Calculated properties

| crystal | symmetry | functional | formation energy [eV/atom] |
|---|---|---|---|
| hexagonal NaCa2Bi3 | P-62m, no. 189 | rev-vdW-DF2 | -0.57 |
| rhombohedral Li3Ni3TaO7 | R3, no. 146 | r²SCAN+U | -2.09 |
| tetragonal AgCu2VSe4 | P-42m, no. 111 | r2SCAN | -0.52 |
| PaGe | C2/m | r2SCAN | -0.46 |
| Zn2GaAl | R3m | r²SCAN+rVV10 | 0.07 |
| triclinic K2V4O10(TeO3) | P1, no. 1 | HSEsol | -2.19 |
| C40 TaGe2 | - | PBEsol | -0.32 |
| α-BiB3O6 | C2 | HSE06 | -2.21 |